Simulation summary

Co(iPr-dad)2 adsorbed on Si-terminated CoSi2(111) precovered with 4.0 CH3 per nm², 1.49 nm² cell, iPr-dad: 1,4-diisopropyl-1,4-diazabutadiene / rev-vdW-DF2 (remark: this method missed its lab check on clean surfaces) / adsorption energy E$_{ads}$ (negative = bound) -1.02 eV / adsorption energy relative to that on the clean surface (positive = destabilized) 0.48 eV
Zr(NEtMe)4 adsorbed on α-cristobalite SiO2(101) with 4.9 F per nm², molecular adsorption, coverage 0.61 nm⁻² / r2SCAN+rVV10 (remark: not checked against measurements) / adsorption energy (negative if bound) -0.73 eV
adsorbed C$_2$H$_2$ on Si(111):H with every surface Si site bearing one H, molecular adsorption, coverage 0.87 nm⁻² / ωB97M-V//r2SCAN+rVV10 (remark: not checked against measurements) / adsorption energy (negative if bound) -0.13 eV
MoO2I2 adsorbed on Mo(110) precovered with 10.7 NH per nm², 1.12 nm² cell / RPBE//rev-vdW-DF2 (remark: the same calculation in rev-vdW-DF2 missed its lab check on clean surfaces; the layer rearranges into a higher form than its reference, and a lower one may exist) / adsorption energy E$_{ads}$ (negative = bound) -0.72 eV
HCHO adsorbed on Ru(0001) with a precoverage of 2.9 PF$_3$ nm⁻², surface cell area 1.02 nm² / optB88-vdW//rev-vdW-DF2 (remark: the same calculation in rev-vdW-DF2 missed its lab check on clean surfaces) / adsorption energy E$_{ads}$ (negative = bound) -1.41 eV / adsorption energy relative to that on the clean surface (positive = destabilized) -0.05 eV
adsorbed H$_2$O$_2$ on fluorinated bixbyite-phase In$_2$O$_3$(111) with a bridging F density of 3.4 nm⁻², molecular adsorption, coverage 0.56 nm⁻² / rev-vdW-DF2//r2SCAN+rVV10 (remark: not checked against measurements) / adsorption energy (negative if bound) -1.16 eV
Ni(CO)4 adsorbed on Ni-terminated δ-Ni2Si(100) (axes b < a < c) precovered with 22.9 Ni per nm², 1.05 nm² cell / RPBE//rev-vdW-DF2 (remark: the same calculation in rev-vdW-DF2 missed its lab check on clean surfaces; it may split as it lands) / adsorption energy E$_{ads}$ (negative = bound) -1.05 eV
OH adsorbed on β-Si3N4(0001) with 6.0 Cl and 6.0 NH per nm², coverage 0.67 per nm², intact / HSE06-D3//r2SCAN+rVV10 (remark: not checked against measurements; at best metastable, as a reacted form is lower in r2SCAN+rVV10) / adsorption energy (negative if bound) -0.21 eV
SiMe2(NMe2)2 adsorbed on bare monoclinic HfO2(001), molecular adsorption, coverage 0.95 nm⁻² / RPBE-D3//r2SCAN+rVV10 (remark: not checked against measurements; the surface is metastable, as it has a lower form; a bond of the surface opens) / adsorption energy (negative if bound) -1.62 eV
adsorbed Ni(CH$_2$CHCH$_2$)$_2$ on NiAl(110) (mixed Al/Ni termination, H precoverage 10.7 nm⁻²), surface cell area 0.94 nm² / RPBE//rev-vdW-DF2 (remark: the same calculation in rev-vdW-DF2 missed its lab check on clean surfaces; the layer rearranges into a higher form than its reference, and a lower one may exist) / adsorption energy E$_{ads}$ (negative = bound) 0.79 eV / adsorption energy relative to that on the clean surface (positive = destabilized) 0.23 eV
CpH adsorbed on Ir(100) / RPBE//rev-vdW-DF2 (remark: the same calculation in rev-vdW-DF2 missed its lab check) / adsorption energy E$_{ads}$ (negative = bound) -1.60 eV / formation energy relative to CH$_4$(g) and H$_2$(g) 4.90 eV
aniline adsorbed on AlN(0001), with OH on three in four of the top Al atoms and H2O on the rest, molecular adsorption, coverage 1.00 nm⁻² / ωB97M-V//r2SCAN+rVV10 (remark: not checked against measurements; the slab has an unscreened polarization field; the surface is metastable, as it has a lower form) / adsorption energy (negative if bound) -0.68 eV